When a Si atom (in SiH2; bonded to 2 H, and to O and Si of the surface) of reacted SiH2 (inserted into a surface Si-O bond) on amorphous SiO2 with 4.1 OH per nm² (coverage 0.69 per nm²) is calculated with PBEsol ΔSCF on r2SCAN+rVV10 geometries (remark: not checked against measurements; one small patch, and a learned potential made the glass; the surface is metastable, as it has a lower form; other products may be lower), the ΔE$_{B}$(Si 2p3/2) relative to Si bound to 2 H in SiH$_{2}$(g) is -1.42 eV.